Calculations on gamma-CuBr (space group F-43m) with rev-vdW-DF2 yield a minimum Br-Cu distance of 2.460 Å.